Calculated properties

HSE06 ΔSCF on r2SCAN geometries gives the amorphous oxide of Ga and Zn in the atomic ratio 2:1 (defect-free, quenched sample 5) (remark: such values missed their lab check; a learned potential made the glass) a Δ(ΔBE) vs. crystalline β-Ga2O3 (mean O 1s BE minus mean Ga 2p BE) of -0.07 eV and a change in the site-averaged binding-energy spacing ΔE_B(O 1s − Zn 2p) on going from crystalline ZnO to the sample of -0.08 eV.